Q: What does rev-vdW-DF2 give for MoOCl4_ads + H_ads → MoOCl3_ads + HCl_ads on mixed Mo/Si-terminated tetragonal MoSi2(110)?
A: The d_TS(Mo-Cl), breaking bond is 4.45 angstrom, the d_TS(Cl-H), forming bond is 1.50 angstrom, the modulus of the imaginary harmonic frequency of the transition structure on a rigid slab is 413 cm⁻¹, the q_Bader(ads) at the TS is -1.33 e and the E_ZPE(TS) − E_ZPE(IS) is -0.05 eV.